First-principles data

1. nickel monosilicide (NiSi) (#62), MnP-type structure, axes b < a < c, in biaxial tension in (001), equal strains in the plane, free along its normal: r2SCAN separation r(Ni–Ni) of the neighboring atoms pulled apart most when biaxially strained by 13% 2.996 Å, separation r(Ni–Ni) of the neighboring atoms pulled apart most when biaxially strained by 14% 3.032 Å